Relaxed structures from a DFT study of these cases:
- Au on Si's site with added H near the interface of HfO2/SiO2 on Si0.75Ge0.25(001) strained to Si
- Au on Si's site near the interface of HfO2/SiO2 on Si0.75Ge0.25(001) strained to Si

They can include metastable forms and reference structures, such as a clean host or a free molecule. Learned potentials proposed many of the starting structures, and made any amorphous part.

A periodic cell (AuGe22H5Hf33O130Si99, charge +2), relaxed in HSE06:
290
Lattice="10.8885 0 0 0 10.8885 0 1.0626 -0.3853 38.1647" pbc="T T T"
O 2.841 2.772 0.145
Si 4.043 3.87 0.202
O 8.316 8.141 0.197
Si 9.476 9.275 0.18
Si 1.592 1.755 0.314
Si 1.999 7.063 0.26
Si 4.074 9.402 0.256
Si 7.208 6.982 0.385
Si 7.494 1.801 0.461
Si 9.135 3.567 0.468
Si 0.249 8.145 1.488
Ge 2.829 0.06 1.551
Si 8.514 0.06 1.626
Si 5.679 2.786 1.596
Si 3.063 5.515 1.631
Ge 5.584 8.189 1.636
Ge 8.303 5.379 1.743
Ge 0.052 2.76 1.774
Si 4.294 1.397 2.909
Si 9.814 6.793 2.927
Ge 7.019 9.627 2.945
Ge 1.55 4.224 2.97
Si 1.511 9.523 2.957
Si 6.906 4.083 3.127
Si 4.325 6.808 3.097
Si 9.755 1.293 3.17
Ge 8.403 8.16 4.341
Si 5.612 0.071 4.359
Ge 2.919 2.741 4.358
Si 8.341 2.715 4.425
Si 0.182 5.51 4.433
Si 2.901 8.205 4.359
Si 5.637 5.465 4.502
Si 0.252 10.841 4.463
Si 6.98 1.368 5.747
Si 1.553 6.856 5.734
Si 4.274 9.582 5.713
Si 1.569 1.369 5.792
Si 4.245 4.109 5.773
Si 9.725 4.094 5.768
Si 7.039 6.814 5.787
Si 9.742 9.516 5.762
Si 2.951 0.042 7.149
Ge 5.607 2.721 7.14
Si 5.656 8.228 7.073
Ge 8.36 -0.002 7.151
Si 11.077 2.729 7.159
Ge 2.878 5.481 7.159
Si 8.406 5.47 7.165
Ge 11.058 8.145 7.183
Si 4.278 6.925 8.43
Si 9.723 1.376 8.544
Ge 6.987 4.128 8.527
Si 7.021 9.472 8.514
Ge 1.553 9.582 8.536
Si 4.301 1.344 8.555
Si 1.524 4.087 8.551
Si 9.722 6.78 8.602
Si 5.626 5.633 9.797
Si 5.669 -0.072 9.863
Si 11.047 0.025 9.948
Si 2.958 2.761 9.873
Ge 8.277 2.664 10.003
Si 11.059 5.403 9.972
Ge 2.93 8.174 9.965
Si 8.37 8.166 9.955
Si 4.275 4.307 11.127
Si 1.601 1.387 11.175
Si 6.921 1.174 11.348
Si 9.652 4.075 11.316
Si 1.547 6.767 11.323
Si 6.984 6.818 11.293
Si 4.371 9.529 11.288
Si 9.709 9.531 11.357
H 5.8 3.847 11.505
Ge 3.024 0.1 12.572
Ge 11.055 2.639 12.574
Si 3.017 5.524 12.73
Si 11.092 8.142 12.714
Si 8.324 -0.045 12.825
Au 5.659 2.683 12.813
Ge 8.248 5.41 12.758
Ge 5.695 8.182 12.767
Ge 1.601 4.044 13.876
Si 1.653 9.568 13.876
Si 9.753 1.31 14.086
Si 9.723 6.796 14.086
Si 4.406 1.241 14.206
Si 4.259 6.905 14.203
Si 6.918 4.113 14.338
Ge 7.053 9.492 14.37
Si 10.947 5.183 15.244
Si 0.558 0.155 15.308
Si 2.692 2.492 15.262
Si 8.706 2.961 15.386
Si 3.24 8.727 15.378
Si 5.077 10.314 15.505
Si 5.835 5.806 15.564
O 1.616 1.342 15.667
Si 8.28 7.826 15.672
O 9.872 4.053 15.787
O 7.039 6.824 15.961
H 0.826 5.813 16.334
O 3.04 3.312 16.598
O 8.205 2.159 16.706
O 11.225 10.237 16.709
O 2.462 8.606 16.829
O 5.066 5.478 16.944
H 5.347 10.69 16.918
O 8.958 8.09 17.126
Si 1.293 9.354 17.71
O 6.469 3.573 17.968
O 10.062 5.917 18.144
Si 7.843 2.732 18.188
Si 2.577 3.375 18.158
O 1.06 3.978 18.248
Si 5.307 4.648 18.314
Si 9.811 7.496 18.394
O 11.236 8.255 18.406
O 9.205 3.503 18.645
O 2.663 1.887 18.735
O 3.825 4.193 18.812
Si 10.497 4.5 18.833
O 2.004 10.26 18.829
O 7.397 1.55 19.159
O 5.963 5.541 19.476
Si 2.072 0.745 19.702
O 9.01 7.729 19.795
O 0.562 1.235 20.046
O 6.65 10.083 20.131
Si 7.512 0.552 20.422
O 10.709 4.746 20.391
O 9.113 0.276 20.559
O 2.937 0.575 21.037
Si 6.382 5.18 21.004
Si 10.374 1.024 21.21
O 7.819 4.52 21.264
Si 9.191 7.984 21.398
Hf 5.988 8.807 21.473
O 5.27 4.156 21.613
O 6.376 6.662 21.675
O 10.363 8.941 21.745
O 7.076 1.196 21.821
O 3.243 5.757 21.832
O 10.028 2.412 22.044
Hf 9.704 4.459 22.014
O 4.146 8.225 22.029
O 9.307 6.574 22.24
O 7.849 8.567 22.203
O 2.846 3.143 22.339
O 1.552 7.704 22.306
Si 3.876 4.368 22.369
O 11.007 0.269 22.495
Si 3.011 7.189 22.53
O 5.395 10.266 22.746
Hf 3.138 1.034 22.96
O 11.273 4.807 23.315
Hf 0.691 9.23 23.285
O 2.581 9.956 23.444
Hf 7.57 6.643 23.502
Hf 6.572 0.844 23.708
O 4.89 1.944 23.749
O 1.571 1.813 23.878
O 3.828 4.603 24.019
O 6.464 5.015 23.989
Hf 10.425 1.537 24.112
O 8.848 4.865 24.108
O 8.398 1.989 24.166
O 3.343 7.214 24.202
O 5.871 7.614 24.208
Hf 1.834 3.825 24.341
Hf 4.431 9.193 24.294
O 11.456 7.824 24.816
Hf 10.419 6.031 24.897
O 10.63 10.607 24.894
O 8.725 7.443 24.951
O 6.207 10.151 25.063
O 3.7 0.334 25.221
Hf 7.491 3.609 25.178
Hf 5.032 5.92 25.152
O 10.994 3.063 25.418
O 1.367 5.48 25.622
O 6.57 1.674 25.701
Hf 4.531 2.194 25.876
O 2.703 3.001 26.054
O 5.576 4.009 26.093
Hf 2.146 7.314 26.168
O 3.698 8.773 26.188
O 6.69 6.263 26.489
O 3.746 6.026 26.671
O 8.598 9.762 26.685
O 9.777 5.988 26.77
Hf 6.816 -0.256 26.923
Hf 8.29 7.577 26.947
Hf 10.516 10.424 26.944
O 1.444 0.769 27.018
O 1.267 9.115 27.03
O 7.976 3.748 27.075
Hf 3.007 10.47 27.066
O 9.918 1.452 27.2
Hf 0.922 2.706 27.314
O 4.678 0.891 27.51
O 6.502 8.806 27.723
Hf 6.498 4.912 28.055
O 1.924 6.89 28.226
O 9.964 7.923 28.184
O 7.25 1.127 28.35
O 10.375 3.903 28.367
Hf 8.86 2.489 28.535
O 2.229 3.774 28.481
O 4.894 3.665 28.623
Hf 3.363 5.461 28.644
O 8.014 6.162 28.709
Hf 9.945 5.849 28.899
O 5.203 6.383 29.008
O 2.757 9.704 29.025
O 10.61 10.319 29.028
Hf 0.821 8.503 29.126
Hf 5.582 1.872 29.352
O 0.91 1.856 29.524
Hf 5.762 8.317 29.546
O 7.281 3.452 29.569
O 5.387 10.459 29.799
O 3.723 1.492 30.068
O 11.05 6.93 30.278
O 9.251 1.859 30.432
Hf 2.347 2.956 30.355
O 2.883 5.098 30.535
O 7.373 8.202 30.536
Hf 10.88 0.474 30.734
Hf 3.595 10.348 30.669
O 9.527 4.631 30.921
O 0.902 9.348 31.039
O 4.402 8.463 31.057
O 5.849 2.472 31.405
Hf 7.917 3.222 31.545
O 1.938 0.834 31.767
O 1.057 3.675 31.822
Si 10.576 4.48 32.124
Si 7.705 8.401 32.097
O 3.502 3.377 32.22
O 7.069 4.906 32.248
Hf 11.149 7.847 32.273
O 9.873 0.08 32.437
O 2.388 7.202 32.422
O 9.162 7.844 32.376
O 7.45 9.945 32.48
Hf 2.506 5.176 32.595
Si 4.82 2.585 32.661
O 7.812 1.703 32.816
O 11.23 5.797 32.776
O 6.5 7.58 32.916
O 3.218 9.83 32.864
Si 8.404 0.236 33.074
Si 2.74 0.46 33.145
O 4.242 1.119 33.071
O 4.725 5.939 33.105
Hf 4.054 7.942 33.1
O 9.778 3.568 33.244
Si 6.371 5.931 33.239
O 5.421 3.304 34.004
O 11.199 8.689 34.089
O 1.919 0.768 34.47
O 2.424 5.182 34.574
O 8.261 0.044 34.705
O 7.182 5.833 34.663
Si 9.981 3.414 34.885
O 3.422 7.599 34.982
O 11.504 2.872 35.258
O 9.269 7.442 35.429
O 3.484 2.517 35.525
O 8.807 2.479 35.455
Si 5.105 2.775 35.513
O 9.624 4.882 35.453
Si 10.766 8.112 35.507
Si 1.951 1.945 35.579
Si 8.486 6.04 35.601
Si 2.444 6.438 35.572
Si 7.803 1.222 35.694
O 6.195 1.561 35.678
O 11.838 6.977 35.922
O 5.431 3.769 36.782
O 10.799 9.194 36.769
O 1.856 1.253 37.055
O 2.859 5.856 37.055
O 7.866 5.979 37.116
O 8.1 0.748 37.215
H 5.787 9.591 37.22
H 10.726 3.652 37.344
O 4.018 7.921 37.992

A periodic cell (AuGe22H5Hf33O130Si99), relaxed in HSE06:
290
Lattice="10.8885 0 0 0 10.8885 0 1.0626 -0.3853 38.1647" pbc="T T T"
O 2.827 2.758 0.098
O 8.293 8.135 0.148
Si 4.028 3.857 0.227
Si 9.46 9.264 0.206
Si 1.581 1.741 0.334
Si 1.981 7.061 0.293
Si 4.049 9.39 0.283
Si 7.187 6.981 0.405
Si 7.479 1.795 0.496
Si 9.114 3.56 0.499
Ge 2.808 0.053 1.55
Si 0.225 8.133 1.498
Si 8.496 0.044 1.634
Si 5.654 2.772 1.605
Si 3.047 5.503 1.633
Ge 5.564 8.176 1.63
Ge 8.279 5.384 1.739
Ge 10.933 2.746 1.767
Si 4.271 1.384 2.932
Ge 1.532 4.213 2.991
Si 9.788 6.788 2.954
Si 1.494 9.515 2.967
Ge 6.996 9.613 2.964
Si 6.889 4.079 3.131
Si 4.312 6.796 3.106
Si 9.743 1.282 3.173
Ge 8.38 8.156 4.338
Si 5.593 0.057 4.354
Ge 2.898 2.732 4.353
Si 8.325 2.707 4.418
Si 0.173 5.506 4.426
Si 2.886 8.192 4.356
Si 5.622 5.456 4.504
Si 0.231 10.83 4.466
Si 6.96 1.362 5.747
Si 1.537 6.85 5.742
Si 4.256 9.568 5.722
Si 1.548 1.361 5.798
Si 4.227 4.096 5.778
Si 9.708 4.094 5.766
Si 7.02 6.812 5.796
Si 9.717 9.511 5.773
Si 2.931 0.031 7.141
Ge 8.337 -0.001 7.143
Ge 5.592 2.713 7.132
Ge 2.865 5.471 7.148
Si 5.635 8.214 7.081
Si 11.051 2.725 7.155
Si 8.391 5.468 7.159
Ge 11.043 8.138 7.172
Si 4.265 6.898 8.445
Si 4.277 1.338 8.548
Si 1.504 4.086 8.539
Ge 6.97 4.127 8.526
Si 6.995 9.479 8.519
Ge 1.528 9.577 8.539
Si 9.689 1.379 8.551
Si 9.708 6.78 8.602
Si 5.606 5.598 9.813
Si 5.64 -0.067 9.867
Si 11.022 0.026 9.928
Si 2.936 2.759 9.859
Ge 2.914 8.161 9.945
Si 8.349 8.169 9.946
Ge 8.254 2.68 10.003
Si 11.048 5.399 9.963
Si 4.29 4.225 11.14
Si 1.573 1.384 11.16
Si 6.864 1.223 11.349
Si 9.642 4.087 11.322
Si 1.539 6.76 11.318
Si 6.978 6.812 11.292
Si 4.339 9.52 11.282
Si 9.681 9.547 11.349
H 5.908 4.034 11.703
Ge 2.976 0.08 12.541
Ge 11.05 2.646 12.548
Si 3.03 5.502 12.706
Ge 5.684 8.182 12.745
Si 11.078 8.153 12.704
Si 8.292 -0.003 12.818
Au 5.657 2.774 12.83
Ge 8.292 5.453 12.757
Ge 1.598 4.046 13.863
Si 1.641 9.555 13.866
Si 4.375 1.236 14.092
Si 9.755 1.329 14.081
Si 9.734 6.827 14.096
Si 4.275 6.88 14.192
Si 6.995 4.142 14.319
Ge 7.041 9.511 14.351
Si 2.695 2.47 15.212
Si 10.971 5.206 15.232
Si 0.558 0.154 15.282
Si 3.247 8.713 15.345
Si 8.751 3.002 15.376
Si 5.041 10.335 15.438
Si 5.898 5.814 15.531
O 1.612 1.34 15.674
Si 8.279 7.863 15.662
O 9.928 4.068 15.838
O 7.017 6.901 16.009
H 0.86 5.842 16.317
O 3.066 3.276 16.57
O 8.241 2.188 16.703
O 11.229 10.247 16.706
O 2.477 8.608 16.82
H 5.289 -0.152 16.852
O 5.117 5.449 16.916
O 8.966 8.113 17.134
Si 1.307 9.359 17.68
O 6.496 3.559 18.033
Si 2.603 3.37 18.116
Si 7.881 2.732 18.179
O 1.089 3.984 18.244
O 10.079 5.93 18.163
Si 5.328 4.647 18.288
Si 9.828 7.515 18.377
O 11.253 8.27 18.413
O 2.679 1.898 18.743
O 9.233 3.505 18.676
O 3.844 4.193 18.787
Si 10.526 4.506 18.814
O 2.013 10.259 18.824
O 7.463 1.529 19.15
O 5.956 5.551 19.474
Si 2.08 0.745 19.679
O 9.035 7.741 19.801
O 0.57 1.234 20.044
O 6.669 10.083 20.14
Si 7.535 0.553 20.419
O 10.738 4.742 20.387
O 9.127 0.255 20.61
O 2.937 0.577 21.031
Si 6.384 5.178 20.988
Si 10.397 1.02 21.215
O 7.825 4.53 21.273
Si 9.203 7.981 21.396
Hf 6.001 8.796 21.457
O 5.278 4.153 21.616
O 6.374 6.654 21.679
O 7.076 1.207 21.812
O 3.251 5.759 21.838
O 10.358 8.945 21.787
Hf 9.723 4.46 21.989
O 10.045 2.408 22.053
O 4.159 8.227 22.05
O 9.323 6.571 22.244
O 7.852 8.551 22.203
O 2.849 3.148 22.341
O 1.562 7.707 22.315
Si 3.884 4.368 22.366
O 11.05 0.276 22.499
Si 3.02 7.189 22.538
O 5.421 10.252 22.743
Hf 3.137 1.035 22.942
O 11.278 4.803 23.318
Hf 0.704 9.235 23.297
O 2.6 9.958 23.449
Hf 7.578 6.628 23.493
Hf 6.58 0.843 23.695
O 4.891 1.932 23.741
O 1.586 1.817 23.89
O 3.837 4.599 24.02
O 6.47 5.005 23.995
Hf 10.438 1.541 24.11
O 8.855 4.861 24.114
O 8.408 1.982 24.169
O 3.35 7.209 24.21
O 5.881 7.603 24.218
Hf 1.843 3.827 24.345
Hf 4.447 9.188 24.291
O 11.463 7.826 24.825
Hf 10.423 6.031 24.894
O 10.638 10.61 24.896
O 8.726 7.437 24.95
O 6.219 10.149 25.062
O 3.712 0.329 25.234
Hf 7.501 3.604 25.18
Hf 5.041 5.914 25.157
O 11.003 3.06 25.423
O 1.373 5.481 25.624
O 6.575 1.672 25.695
Hf 4.537 2.185 25.872
O 2.713 3.002 26.059
O 5.585 4.003 26.1
Hf 2.155 7.312 26.174
O 3.707 8.77 26.19
O 6.696 6.263 26.496
O 3.752 6.021 26.674
O 8.607 9.76 26.686
O 9.784 5.99 26.77
Hf 6.825 -0.252 26.921
Hf 8.298 7.574 26.947
Hf 10.526 10.422 26.95
O 1.455 0.766 27.02
O 1.279 9.115 27.036
O 7.984 3.747 27.076
Hf 3.018 10.466 27.073
O 9.927 1.449 27.207
Hf 0.933 2.703 27.322
O 4.691 0.893 27.513
O 6.503 8.815 27.726
Hf 6.507 4.91 28.061
O 1.94 6.894 28.231
O 9.972 7.925 28.185
O 7.259 1.131 28.349
O 10.384 3.905 28.365
Hf 8.87 2.49 28.542
O 2.236 3.776 28.483
O 4.903 3.673 28.632
Hf 3.375 5.459 28.654
O 8.022 6.164 28.71
Hf 9.954 5.848 28.908
O 5.213 6.388 29.01
O 2.768 9.709 29.036
O 10.618 10.319 29.03
Hf 0.828 8.501 29.137
Hf 5.591 1.873 29.362
O 0.916 1.858 29.52
O 7.292 3.454 29.571
Hf 5.763 8.324 29.551
O 5.4 10.475 29.811
O 3.726 1.499 30.059
O 11.062 6.926 30.274
O 9.263 1.862 30.432
Hf 2.35 2.959 30.362
O 2.889 5.095 30.538
O 7.374 8.203 30.534
Hf 10.887 0.474 30.742
Hf 3.606 10.358 30.683
O 9.536 4.637 30.914
O 0.895 9.347 31.045
O 4.408 8.473 31.058
O 5.848 2.483 31.405
Hf 7.923 3.227 31.559
O 1.94 0.834 31.76
O 1.057 3.674 31.822
Si 10.577 4.482 32.127
Si 7.708 8.395 32.099
O 3.502 3.374 32.222
O 7.066 4.91 32.24
Hf 11.154 7.851 32.299
O 9.873 0.084 32.436
O 2.391 7.202 32.419
O 9.166 7.832 32.358
O 7.46 9.939 32.479
Hf 2.51 5.175 32.614
Si 4.822 2.586 32.67
O 7.808 1.693 32.793
O 11.235 5.797 32.775
O 6.501 7.578 32.913
O 3.208 9.828 32.861
O 4.244 1.107 33.038
Si 8.405 0.234 33.083
Si 2.736 0.461 33.148
O 4.725 5.941 33.1
Hf 4.05 7.941 33.12
O 9.765 3.571 33.233
Si 6.372 5.928 33.246
O 5.419 3.298 34.009
O 11.179 8.7 34.093
O 1.91 0.769 34.462
O 2.435 5.187 34.575
O 8.254 0.048 34.705
O 7.179 5.829 34.659
Si 9.974 3.414 34.891
O 3.414 7.595 34.976
O 11.5 2.868 35.234
O 8.788 2.479 35.423
O 9.618 4.887 35.436
O 9.256 7.442 35.405
O 3.476 2.512 35.491
Si 5.099 2.772 35.533
Si 10.749 8.118 35.523
Si 1.944 1.938 35.592
Si 8.477 6.041 35.62
Si 2.436 6.435 35.595
Si 7.796 1.221 35.712
O 6.186 1.55 35.661
O 11.82 6.965 35.881
O 5.425 3.762 36.788
O 10.798 9.186 36.777
O 1.851 1.242 37.049
O 2.836 5.86 37.066
O 7.854 5.975 37.116
O 8.103 0.759 37.219
H 5.764 9.578 37.242
H 10.67 3.607 37.345
O 3.991 7.916 37.979

A periodic cell (AuGe22H5Hf33O130Si99, charge -1, net moment 1 μB), relaxed in HSE06:
290
Lattice="10.8885 0 0 0 10.8885 0 1.0626 -0.3853 38.1647" pbc="T T T"
O 2.839 2.755 0.077
O 8.31 8.129 0.129
Si 4.04 3.852 0.235
Si 9.472 9.263 0.214
Si 1.596 1.738 0.341
Si 1.995 7.061 0.303
Si 4.063 9.385 0.291
Si 7.202 6.981 0.415
Si 7.492 1.795 0.506
Si 9.128 3.559 0.506
Si 0.24 8.135 1.507
Si 8.506 0.042 1.642
Ge 2.825 0.051 1.558
Si 5.666 2.768 1.613
Si 3.062 5.501 1.639
Ge 5.581 8.177 1.641
Ge 8.297 5.385 1.746
Ge 0.062 2.747 1.772
Si 4.293 1.375 2.946
Ge 1.552 4.209 3.002
Si 9.808 6.787 2.969
Si 1.51 9.515 2.978
Ge 7.014 9.61 2.98
Si 6.901 4.082 3.135
Si 4.327 6.794 3.114
Si 9.758 1.283 3.178
Si 5.61 0.044 4.377
Ge 2.928 2.734 4.361
Si 8.332 2.705 4.42
Si 0.197 5.505 4.44
Si 2.903 8.191 4.368
Ge 8.4 8.156 4.354
Si 5.64 5.46 4.515
Si 0.249 10.835 4.473
Si 1.579 1.362 5.797
Si 6.974 1.363 5.761
Si 4.251 4.101 5.794
Si 9.716 4.092 5.765
Si 1.563 6.85 5.761
Si 7.035 6.816 5.814
Si 4.276 9.548 5.753
Si 9.736 9.517 5.785
Si 11.078 2.729 7.133
Si 5.65 8.191 7.131
Si 2.955 0.034 7.153
Ge 8.357 0.004 7.153
Ge 5.609 2.714 7.151
Ge 2.901 5.481 7.173
Si 8.403 5.466 7.166
Ge 11.065 8.143 7.181
Si 9.744 1.382 8.535
Si 1.507 4.095 8.525
Ge 6.999 4.121 8.545
Si 4.324 6.84 8.532
Si 6.998 9.506 8.54
Si 4.276 1.355 8.572
Si 9.713 6.79 8.604
Ge 1.565 9.568 8.55
Si 5.681 -0.004 9.895
Si 11.04 0.01 9.925
Si 2.916 2.789 9.856
Si 5.615 5.474 9.929
Si 8.348 8.173 9.946
Ge 8.337 2.687 9.967
Si 11.081 5.435 9.954
Ge 2.963 8.174 9.964
Si 1.576 1.388 11.146
Si 6.928 1.329 11.341
Si 4.306 4.066 11.256
Si 9.687 4.118 11.308
Si 1.557 6.797 11.33
Si 6.992 6.808 11.304
Si 4.37 9.568 11.294
Si 9.682 9.547 11.353
Ge 11.063 2.655 12.54
H 6.683 4.022 12.525
Ge 2.998 0.129 12.55
Si 3.013 5.484 12.652
Ge 5.685 8.186 12.744
Si 11.113 8.204 12.698
Si 8.287 0.005 12.771
Ge 8.418 5.556 12.761
Au 5.646 2.766 12.875
Ge 1.611 4.045 13.866
Si 1.665 9.604 13.867
Si 9.751 1.314 14.044
Si 9.816 6.898 14.138
Si 4.317 1.291 14.157
Si 4.241 6.871 14.157
Si 7.086 4.188 14.261
Ge 7.024 9.539 14.34
Si 2.632 2.443 15.245
Si 10.999 5.211 15.236
Si 0.53 0.17 15.285
Si 8.789 3 15.336
Si 3.248 8.712 15.337
Si 5.022 10.347 15.439
Si 5.887 5.817 15.463
Si 8.27 7.889 15.642
O 1.471 1.412 15.778
O 9.93 4.087 15.839
O 7.038 6.87 15.954
H 0.887 5.806 16.346
O 3.038 3.292 16.581
O 8.227 2.223 16.671
O 11.185 10.217 16.689
O 2.457 8.599 16.817
O 5.153 5.417 16.872
H 5.286 10.681 16.871
O 8.916 8.121 17.15
Si 1.282 9.352 17.655
Si 2.595 3.391 18.117
O 6.483 3.538 18.076
Si 7.882 2.729 18.156
O 10.052 5.938 18.17
O 1.08 3.997 18.273
Si 5.326 4.65 18.262
Si 9.801 7.526 18.367
O 11.23 8.275 18.42
O 9.225 3.502 18.681
O 2.68 1.927 18.775
O 3.839 4.225 18.779
Si 10.51 4.515 18.806
O 1.985 10.273 18.797
O 7.499 1.502 19.119
O 5.95 5.566 19.454
Si 2.061 0.749 19.657
O 9.021 7.745 19.81
O 11.439 1.237 20.035
O 6.664 10.081 20.137
Si 7.531 0.553 20.404
O 10.713 4.756 20.387
O 9.115 0.242 20.641
O 2.909 0.565 21.021
Si 6.368 5.182 20.964
Si 10.392 1.019 21.212
O 7.808 4.538 21.277
Si 9.19 7.981 21.399
Hf 5.992 8.789 21.439
O 5.262 4.159 21.6
O 6.354 6.652 21.674
O 7.052 1.219 21.789
O 3.233 5.763 21.836
O 10.334 8.948 21.814
Hf 9.707 4.46 21.978
O 10.037 2.407 22.056
O 4.151 8.229 22.064
O 7.832 8.544 22.206
O 2.834 3.15 22.33
O 9.314 6.571 22.253
O 1.551 7.713 22.317
Si 3.871 4.37 22.353
O 11.061 0.281 22.495
Si 3.008 7.191 22.539
O 5.42 10.245 22.732
Hf 3.118 1.035 22.917
O 11.265 4.8 23.317
Hf 0.696 9.24 23.3
Hf 7.561 6.62 23.485
O 2.596 9.962 23.451
Hf 6.569 0.844 23.672
O 4.875 1.923 23.728
O 1.581 1.821 23.89
O 3.828 4.595 24.01
O 6.456 4.996 23.994
Hf 10.431 1.545 24.103
O 8.842 4.859 24.119
O 8.399 1.978 24.162
O 3.336 7.205 24.212
O 5.869 7.593 24.224
Hf 1.833 3.829 24.339
Hf 4.443 9.186 24.282
O 11.452 7.829 24.828
Hf 10.411 6.034 24.885
O 8.71 7.434 24.946
O 10.632 10.614 24.895
O 6.214 10.149 25.05
O 3.707 0.324 25.242
Hf 7.491 3.601 25.177
Hf 5.029 5.908 25.156
O 10.995 3.057 25.422
O 1.361 5.482 25.619
O 6.563 1.671 25.681
Hf 4.525 2.179 25.86
O 2.705 3.004 26.056
O 5.574 3.999 26.102
Hf 2.147 7.312 26.172
O 3.7 8.767 26.187
O 6.686 6.261 26.497
O 3.741 6.017 26.672
O 8.603 9.761 26.681
O 9.777 5.993 26.765
Hf 6.821 -0.248 26.907
Hf 8.291 7.572 26.941
Hf 10.522 10.422 26.948
O 1.452 0.766 27.021
O 1.274 9.115 27.036
O 7.976 3.746 27.074
Hf 3.016 10.463 27.073
O 9.923 1.449 27.208
Hf 0.93 2.703 27.319
O 4.686 0.898 27.511
O 6.494 8.823 27.721
Hf 6.502 4.909 28.06
O 1.935 6.896 28.23
O 9.966 7.927 28.182
O 7.254 1.134 28.339
O 10.379 3.907 28.359
Hf 8.866 2.491 28.541
O 2.231 3.779 28.481
O 4.898 3.68 28.641
Hf 3.371 5.461 28.655
O 8.017 6.164 28.708
Hf 9.949 5.85 28.904
O 5.208 6.394 29.007
O 2.766 9.709 29.039
O 10.614 10.32 29.029
Hf 0.823 8.502 29.137
Hf 5.587 1.874 29.36
O 0.914 1.86 29.519
Hf 5.759 8.33 29.549
O 7.29 3.455 29.57
O 5.399 10.482 29.813
O 3.721 1.501 30.055
O 11.058 6.925 30.269
O 9.261 1.861 30.427
Hf 2.348 2.963 30.361
O 2.885 5.096 30.537
O 7.371 8.207 30.53
Hf 10.885 0.475 30.742
Hf 3.605 10.361 30.686
O 9.536 4.637 30.911
O 0.889 9.346 31.044
O 4.408 8.477 31.056
O 5.845 2.485 31.402
Hf 7.921 3.229 31.56
O 1.938 0.832 31.758
O 1.055 3.673 31.821
Si 10.575 4.481 32.126
Si 7.708 8.395 32.096
O 3.502 3.375 32.219
O 7.066 4.912 32.24
O 9.166 7.831 32.349
Hf 11.155 7.852 32.305
O 9.872 0.087 32.434
O 2.392 7.201 32.417
O 7.463 9.938 32.477
Hf 2.509 5.174 32.62
Si 4.822 2.586 32.671
O 7.805 1.69 32.785
O 11.235 5.797 32.771
O 6.503 7.578 32.91
O 3.205 9.827 32.858
O 4.243 1.103 33.026
Si 8.405 0.234 33.085
Si 2.734 0.461 33.149
O 4.728 5.942 33.099
Hf 4.049 7.94 33.124
O 9.764 3.571 33.23
Si 6.375 5.929 33.25
O 5.422 3.295 34.007
O 11.175 8.703 34.092
O 1.91 0.77 34.461
O 2.44 5.191 34.575
O 8.255 0.051 34.704
O 7.183 5.832 34.66
Si 9.977 3.415 34.894
O 3.413 7.597 34.972
O 11.504 2.867 35.225
O 8.786 2.48 35.412
O 9.621 4.891 35.427
O 9.257 7.444 35.396
O 3.478 2.513 35.477
Si 5.102 2.772 35.538
Si 10.749 8.122 35.528
Si 1.948 1.937 35.598
Si 8.48 6.044 35.628
Si 2.438 6.436 35.603
Si 7.799 1.221 35.72
O 6.188 1.546 35.655
O 11.819 6.963 35.866
O 5.434 3.762 36.786
O 10.809 9.187 36.776
O 1.861 1.24 37.049
O 2.838 5.866 37.067
O 7.862 5.975 37.12
O 8.113 0.764 37.22
H 5.775 9.572 37.247
H 10.67 3.597 37.341
O 4.009 7.909 37.974
